Compound & Space group & Case & Functional & Remark & Result \\
\hline
bixbyite In2O3 & Ia-3 & Li on In's site, in its lowest form at each charge & r2SCAN & not checked against measurements & transition level above valence band (0/-2) 0.91 eV; pressure coefficient of the transition level's height above the valence band (0/-2) 10 meV/GPa; pressure coefficient of the transition level's depth below the conduction band (0/-2) 24 meV/GPa \\
YAG (Y$_{3}$Al$_{5}$O$_{12}$) & No. 230 & P$_{i}$ defect & DD-RSH-CAM & a lower state may be missing; the guest may have taken a host atom's site; the host's gap may be too wide; this method missed its lab check & transition level above valence band (-1/-3) 6.83 eV; transition level below conduction band (-1/-3) 1.26 eV \\
anatase (TiO$_{2}$) & - & Ga$_{Ti}$ defect & G0W0@r²SCAN + r²SCAN relaxation energies & the host's gap is unsure; the carriers probably lie mostly on the host's atoms; not converged with the cell's size; not checked against measurements & transition level above valence band (+3/+2) 0.90 eV \\
AlSb & No. 216 & Be$_{Al}$ defect & r²SCAN+rVV10 with HSE06 band edges + a hydrogenic model with r²SCAN's band mass & spin-orbit coupling matters here, and is left out; this method missed its lab check & transition level above valence band (0/-1) 0.06 eV; transition level below conduction band (0/-1) 1.70 eV \\